{"compound": "wurtzite GaN", "space_group": "P63mc", "system": "In on Ga's site next to interstitial Ga, charge +3", "method": "r2SCAN", "remark": "such values missed their lab check", "initial-state N 1s binding-energy shift from the perfect crystal (one atom 0.2 Å from the defect's centre) [eV]": 1.87, "initial-state N 1s binding-energy shift from the perfect crystal (one atom 3.0 Å from the defect's centre) [eV]": 1.60, "initial-state N 1s binding-energy shift from the perfect crystal (one atom 3.1 Å from the defect's centre, the lower in value of 2 sorts there) [eV]": 1.59, "initial-state N 1s binding-energy shift from the perfect crystal (mean over 2 atoms 3.1 Å from the defect's centre, the higher in value of 2 sorts there) [eV]": 1.88, "initial-state N 1s binding-energy shift from the perfect crystal (mean over 3 atoms 3.4 Å from the defect's centre) [eV]": 0.85, "initial-state N 1s binding-energy shift from the perfect crystal (one atom 4.3 Å from the defect's centre) [eV]": 1.78}
{"compound": "monoclinic ZrO2", "system": "substitutional Cl on the O site neighboring substitutional Ta on the Zr site, charge +1, spin 1/2, on the O site with 3 Zr at a mean 2.09 Å, about C1 symmetry, nucleus: O with 1 Ta at 2.03 Å and 3 Zr at 2.17 to 2.30 Å, 2.03 Å from the atom with the most spin", "method": "PBEsol on HSE06 geometries", "isotropic ¹⁷O hyperfine coupling a [MHz]": 0.84, "axial ¹⁷O hyperfine coupling b (A∥ = a + 2b) [MHz]": -8.12, "quadrupole coupling eQVzz/h of ¹⁷O [MHz]": -0.97, "net spin on the atom (in its Voronoi cell) [electrons]": 0.069}